DFT results

Q: What does r²SCAN+U ΔSCF, scaled to measurement give for LaMgBePN4 (P3_1)?
A: The estimated lowest 4f→5d absorption energy of Ce³⁺ is 2.23 eV.

Task: estimate the r2SCAN result for Ti4WMoBi2 (P4/mmm).
Answer: volume per atom 18 Å^3/atom